Calculated properties

* V_O near the SiO<sub>2</sub>/Si<sub>0.75</sub>Ge<sub>0.25</sub>(001) interface, Si<sub>0.75</sub>Ge<sub>0.25</sub> strained to Si, 5.7 Å into the amorphous SiO2 from interface 1, total charge 0, reaction: Si-Si + a free H atom → Si• + H-Si, or a bridge of H: RPBE + transition-state theory with a kT/h prefactor (remark: one path at one site in one model; not checked against measurements) log10 of the backward rate constant in s⁻¹, including ZPE correction, at 125 °C 1.1, log10 of the backward rate constant in s⁻¹, including ZPE correction, at 400 °C 6.2